Calculated properties

MnFe6Si [Cmmm] by r2SCAN meta-GGA => crystal density 7.47 g cm⁻³, formation energy with respect to competing phases 84 meV/atom, cohesive energy of the solid 4.54 eV atom⁻¹, DOS at E$_{F}$ 0.53 per eV per atom